| Crystal | Case | Method | Remark | Result |
|---|---|---|---|---|
| aqueous conversion of [Sn(H2O)5]²⁺ (roughly square pyramidal, singlet) to [Sn(H2O)6]²⁺ (pentagonal pyramidal, singlet) | balanced with H2O(l) | LC-ωPBE-D3(BJ)/SMD//B3LYP-D4 with no outer waters | not checked against measurements | standard Gibbs energy change at 25 °C 10.0 kJ mol⁻¹ |
| fourth intermediate in the aqueous cleavage of the Si-N bond of SiF3-NHSiH3 (a cluster model of silicon nitride) by water (helped by H2PO4⁻) | 3 further explicit waters, etchant at 1 mol/L, associative path; at this point: adduct | B3LYP-D4/C-PCM | - | Si–N_LG distance (LG: leaving group) 1.981 Å |
| solid CH3NOSi (SMILES O=C=N[SiH3]) | molecular crystal, space group Pnma, 4 formula units per primitive cell | r²SCAN+rVV10//rev-vdW-DF2 | the same calculation in rev-vdW-DF2 missed its lab check on differences between like compounds; melting and decomposition are ignored; a very soft mode may overstate the entropy and pressure | log10 of the vapor pressure in Pa at -150 °C -5.2; log10 of the vapor pressure in Pa at -100 °C 0.6; log10 of the vapor pressure in Pa at -50 °C 3.7; log10 of the vapor pressure in Pa at 25 °C 6.4; temperature at which the vapour pressure of the solid reaches 1 Torr 194 K |
| aqueous reaction Si(NH₂)₂(OH)-NHSiH₃ + HF + H₃O⁺ (Si–N cleavage, silicon nitride cluster model) | reactants plus 3 explicit H2O, preformed etchant complex conc. 1 M, associative mechanism | r²SCAN-D4/SMD//B3LYP-D4 | this method missed its lab check; probably overstates the barrier, as another protonated group would leave first; ωB97M-V's Si-N barriers are far below those from measured etch rates | free energy of activation ΔG_act (25 °C, max. rise from reactants or any prior minimum) 31.8 kJ mol⁻¹; decadic logarithm of the Eyring–Polanyi rate per bond in s⁻¹ at 25 °C with the pre-formed etchant complex at 1 mol dm⁻³ 7.2 |